First-principles data

## Mg3CTe (Pm-3m), neutral C vacancy, 40-atom cell, from the pure elements
PW91 results
remark: doubtful: it includes the strain energy of another functional's geometry
defect formation enthalpy ΔH_f: 1.83 eV

## Ta5ZrC6 (P-3m1), V_Ta⁰ (site 2 of 3), cell size N_atoms = 36
DFT (r2SCAN) results
DOS near E_F (about ±0.4 eV): 0.249 states/eV per atom

## PbSnGe2 (P-4m2), P_Ge, 12.5% P doping
DFT (PBE) results
unit-cell parameter a: 4.470 Å
length of lattice vector c: 6.353 Å
average distance from the dopant site to its 4 nearest neighbors: 2.741 Å
relative change in volume per atom: -0.153 %

## CrB-type NbB (Cmcm), N substituting for B, 1 in 14
DFT (PBE) results
DOS near E_F (about ±0.4 eV): 0.289 states/eV per atom

## NiPtCo2 (Cmmm)
DFT (PBE) results
net magnetic moment μ: 1.13 Bohr magnetons per atom

## MoVN2 (P6_3/mmc), (10-10) facet, 4.8 Å slab
DFT (PBE) results
E_vac − E_F: 4.52 eV

## PdCoTe4 (P2/m), (001) biaxial strain ε = -1.6% (a {10-10} plane of the underlying hexagonal structure)
DFT-LDA results
DOS near E_F (about ±0.4 eV): 0.435 states/eV per atom

## indium monophosphide (InP), thin (110)-oriented layer, ~8 Å thick
PBE0@PBE results
theoretical VBM–CBM gap: 2.65 eV

## Al6As4SbP (C222), H_i⁰, cell size N_atoms = 24
DFT (r2SCAN) results
max. displacement of host atoms: 0.419 Å

## ordered Zr0.5Ti0.5N (P4/mmm), V_Ti⁰, vs. pure elements, 32 atoms/cell
DFT (r2SCAN) results
remark: doubtful: it includes the strain energy of another functional's geometry
defect formation enthalpy ΔH_f: 2.44 eV

## clinocervantite (antimony dioxide), (100) facet, 8.7 Å slab
SevenNet-0 (machine-learned potential) results
E_surf: 1.04 J/m²

## BiSbS3, free-standing 2D crystal
DFT (PBEsol) results
ionization potential (IP): 5.95 eV

## FeNi, thin (110)-oriented layer, t ≈ 10 Å, outermost Fe atoms replaced with Al
DFT (PBEsol) results
remark: doubtful
spin polarisation in the vicinity of the Fermi level: -29.54 %

## scandium monosulphide (ScS), thin (110)-oriented layer, t ≈ 9 Å, outermost Sc atoms replaced with In
DFT (PBEsol) results
E_vac − E_F: 3.73 eV

## zirconium(III) nitride (ZrN) (P6_3/mmc), (10-10) facet, 5.5 Å slab
DFT (PBE) results
E_vac − E_F: 2.74 eV
experiment: ZrN (Fm-3m): work function 3.9 eV

## NaLiNb2O6 (R3), Hg substituting for Na, 1 in 4
DFT (PBE) results
net spin magnetisation per cell: 1 Bohr magnetons
largest local magnetic moment (spin contribution): 0.401 Bohr magnetons

## bismuth arsenide (BiAs) (C2/m), (100) facet, 14.4 Å slab
DFT (PBEsol) results
DOS near E_F (about ±0.2 eV): 0.159 states/eV per atom

## CrTiP (P-62m), (10-10) facet, 5.5 Å slab
DFT (PBEsol) results
remark: doubtful
average nearest-neighbor distance ⟨d_NN⟩: 2.367 Å
extent of the slab's atomic coordinates along the surface normal: 4.111 Å
minimum interatomic distance: 2.247 Å

## ordered Sn0.5Si1.5GeC (R3m), Bi_Sn, 1 in every 4 substituted
rSCAN results
DOS near E_F (about ±0.4 eV): 0.163 states/eV per atom

## TaNbC2 (P-6m2), (11-20) surface, 9.3 Å film
DFT (r2SCAN) results
DOS near E_F (about ±0.2 eV): 0.313 states/eV per atom

## nickel tungsten oxide (NiWO4) (P2/c), (001) facet, 9.8 Å slab
MACE-MPA-0 (machine-learned potential) results
E_surf: 1.27 J/m²

## ordered Hg0.25Zn0.75Te0.75Se0.25 (Cm)
DFT (r2SCAN) results
ΔE_f: -0.49 eV atom⁻¹

## 2H-tungsten(IV) sulfide, biaxially strained by +2.4% in the (0001) plane
PBE+D3(BJ) results
unit-cell parameter a: 3.229 Å
length of lattice vector c: 12.04 Å
experiment: unstrained WS2 (tungstenite, P63/mmc): a = 3.154, c = 12.362 Å

## ordered Hg0.25Zn0.75S0.75Se0.25 (P3m1)
hybrid DFT (HSE06) results
theoretical largest energy gap near the Fermi level: 1.043 eV
theoretical ε(lowest unoccupied) − ε(highest occupied): 1.043 eV

## yttrium sesquioxide (Y2O3) (R-3c), H_i⁰, cell size N_atoms = 30
DFT (r2SCAN) results
net spin magnetisation per cell: 1 Bohr magnetons
largest local magnetic moment (spin contribution): 0.409 Bohr magnetons

## TiWO4 (Cmmm), (010) facet, 3.4 Å slab
DFT (r2SCAN) results
E_vac − E_F: 4.62 eV

## Cu2La (P6/mmm)
DFT (PBEsol) results
ΔE_f: -0.17 eV atom⁻¹

## ordered ZrIn1.5Al1.5 (P-4m2), In_Al⁰ (next to 4 Al, 4 In and 4 Zr), vs. pure elements, 32 atoms/cell
SevenNet-0 (machine-learned potential) results
defect formation enthalpy ΔH_f: 0.33 eV

## ordered MnPS1.5Te1.5 (Cm), free-standing 2D crystal, layer number N = 1
rev-vdW-DF2 results
energy of cleavage: 0.31 J/m²

## Si2CGe (P3m1), (11-20) facet, 5.3 Å slab
optB86b-vdW results
remark: doubtful: it includes the strain energy of another functional's geometry
E_surf: 1.26 J/m²

## Al2TaTi (Pmmm), (110) facet, 4.6 Å slab
DFT (PBE) results
remark: doubtful: it includes the strain energy of another functional's geometry
E_surf: 1.84 J/m²

## InMgPO5 (P2_1/c)
DFT (PBEsol) results
ΔE_f: -2.24 eV atom⁻¹